Calculations on an O atom (bonded to 4 Zn; 2.59 Å from the defect) at an O vacancy holding two H (charge 0; as two H on metals; the missing O was bonded to 4 Zn; nearest metals Zn at 1.6 Å, Zn at 2.1 Å, Zn at 2.1 Å, Zn at 2.7 Å and Zn at 3.5 Å) in amorphous Ga-Zn mixed oxide with a molar Ga-to-Zn ratio of 1:5 with LAK on r²SCAN geometries (remark: such values missed their lab check; a learned potential made the glass; includes a lasting rearrangement of the glass) yield a ¹⁷O quadrupolar coupling constant C_Q of -1.68 MHz.

Calculations on the aqueous cleavage of the Si-N bond of SiF3-NHCH3 (a cluster model of SiCN) by water (3 further explicit waters, in pure water, associative path) with DLPNO-CCSD(T)/CBS//B3LYP-D4 plus ωB97M-V/SMD solvation (remark: this method missed its lab check; a structure keeps a stray imaginary mode) yield a relative Gibbs energy of TS2 (hydrogen transfer, 25 °C, separated reactants as zero) of 29.2 kJ/mol.